DFT-r2SCAN predicts that Al6N5P (#156) (with the lattice vectors of Ga6N5P) has a density of states within about 0.4 eV of the Fermi energy of 0.040 states/eV per atom.

rev-vdW-DF2 gives CaLaC12 (calcium lanthanum carbide) (#123) (with the lattice vectors of SrLaC12) a density of states within about 0.4 eV of the Fermi energy of 0.658 states/eV per atom.

DFT-PBE gives Ir3AuAlB7 (iridium gold aluminum boride) (#6) a density of states within about 0.4 eV of the Fermi energy of 0.259 states/eV per atom.

DFT-PBEsol predicts that Ti3MoSi8 (titanium molybdenum silicide) (#21) has a density of states within about 0.4 eV of the Fermi energy of 0.342 states/eV per atom.

DFT-PBE gives Nb8Al2C3N3 (#164) a density of states within about 0.4 eV of the Fermi energy of 0.413 states/eV per atom.

PW91 predicts that Pd3NiSi8 (Cmmm) has a density of states within about 0.4 eV of the Fermi energy of 0.334 states/eV per atom.

DFT-r2SCAN gives Bi4GaAlSb6 (bismuth gallium aluminum antimonide) (#6) a density of states within about 0.4 eV of the Fermi energy of 0.277 states/eV per atom.

PBEsol+SOC predicts that ZrWSi4 (zirconium tungsten silicide) (#3) has a density of states within about 0.4 eV of the Fermi energy of 0.277 states/eV per atom.

DFT-PBEsol gives HfTi3AlN3 (hafnium titanium aluminum nitride) (#187) (+2% strain along [11-20], no Poisson relaxation) a density of states within about 0.4 eV of the Fermi energy of 0.301 states/eV per atom, a total energy per atom referenced to zero strain of 5.578 meV per atom and a tension-positive uniaxial stress of 7.534 GPa.

DFT-PBEsol predicts that Ta3AlC2 (P63/mmc) (+2% biaxial strain in the (0001) plane, other dimensions held) has a density of states within about 0.4 eV of the Fermi energy of 0.254 states/eV per atom, a total energy per atom referenced to zero strain of 18.30 meV per atom and an avg. in-plane stress (+ = tension) of 10.53 GPa.

LAK predicts that MoWO5 (molybdenum tungsten oxide) (#42) has a density of states within about 0.4 eV of the Fermi energy of 0.418 states/eV per atom.

DFT-r2SCAN gives pyrite-type iridium(IV) sulfide a density of states within about 0.4 eV of the Fermi energy of 0.649 states/eV per atom.

DFT-PBEsol predicts that intermetallic Mg5Zn (#10) (remark: doubtful) has a density of states within about 0.4 eV of the Fermi energy of 0.348 states/eV per atom.

DFT-r2SCAN predicts that WMo2N3 (tungsten molybdenum nitride) (#164) has a density of states within about 0.4 eV of the Fermi energy of 0.434 states/eV per atom.

SCAN gives Ti3VSi8 (titanium vanadium silicide) (#38) (-2.4% equibiaxial strain in (001)) a density of states within about 0.4 eV of the Fermi energy of 0.331 states/eV per atom.

DFT-r2SCAN gives NbSi7C8 (#8) a density of states within about 0.4 eV of the Fermi energy of 0.172 states/eV per atom.

rev-vdW-DF2 predicts that Re4S3Se3Te2 (P3m1) has a density of states within about 0.4 eV of the Fermi energy of 0.825 states/eV per atom, a spin polarization P close to the Fermi level of 2.73 % and a largest single-site spin moment (m_max) of 0.294 μB.

DFT-PBE gives Sr3CdFe2O6 (strontium cadmium iron oxide) (#12) (-1.6% equibiaxial strain in (100)) a density of states within about 0.4 eV of the Fermi energy of 0.352 states/eV per atom, a spin polarization P close to the Fermi level of -54.79 %, a largest single-site spin moment (m_max) of 2.812 μB, a total energy per atom referenced to zero strain of 5.169 meV per atom and an avg. in-plane stress (+ = tension) of -3.124 GPa.

AM05 gives TiTaSi (titanium tantalum silicide) (#62) a density of states within about 0.4 eV of the Fermi energy of 0.571 states/eV per atom.

DFT-PBE gives Ni8GeSi7 (Pm) a density of states within about 0.4 eV of the Fermi energy of 0.291 states/eV per atom.

DFT-PBE predicts that PdNi7Ge7Si (Pm) has a density of states within about 0.4 eV of the Fermi energy of 0.346 states/eV per atom.

DFT (LDA) gives GeGa4Te7 (#164) (-2% uniaxial deformation along [1-100]) (remark: doubtful) a density of states within about 0.4 eV of the Fermi energy of 0.462 states/eV per atom.

DFT-r2SCAN gives LuNi4P2 (lutetium nickel phosphide) (#136) ((100) biaxial strain, ε_∥ = +1.5%, ε_⊥ = 0) a density of states within about 0.4 eV of the Fermi energy of 0.685 states/eV per atom, a total energy per atom referenced to zero strain of 7.159 meV per atom and an avg. in-plane stress (+ = tension) of 5.968 GPa.

DFT-PBE gives Hf5C5O2 (#12) a density of states within about 0.4 eV of the Fermi energy of 0.154 states/eV per atom.

GFN1-xTB (tight binding) gives WTiS4 (tungsten titanium sulfide) (#74) (at a pressure of 10 GPa) a density of states within about 0.4 eV of the Fermi energy of 0.773 states/eV per atom.

DFT-PBEsol predicts that Ti4Se5Te3 (#6) (with the lattice vectors of Mo4Se5Te3) has a density of states within about 0.4 eV of the Fermi energy of 0.634 states/eV per atom.

r2SCAN+rVV10 predicts that HfTiGe2 (hafnium titanium germanide) (#51) has a density of states within about 0.4 eV of the Fermi energy of 0.455 states/eV per atom.

DFT-PBE predicts that TaSiC2 (#156) has a density of states within about 0.4 eV of the Fermi energy of 0.340 states/eV per atom.

TPSS predicts that Pb3C2Ge (#36) (at a pressure of 8 GPa) has a density of states within about 0.4 eV of the Fermi energy of 0.317 states/eV per atom.

DFT-PBE predicts that a nanosheet of LiVI4 (lithium vanadium iodide) (remark: not the ground state; doubtful) has a density of states within about 0.4 eV of the Fermi energy of 0.573 states/eV per atom.

DFT-PBE predicts that ZrTa2C3 (zirconium tantalum carbide) (#12) has a density of states within about 0.4 eV of the Fermi energy of 0.285 states/eV per atom.

DFT-PBE predicts that NbWSn2Se8 (P3m1) (at 6 GPa) has a density of states within about 0.4 eV of the Fermi energy of 0.417 states/eV per atom.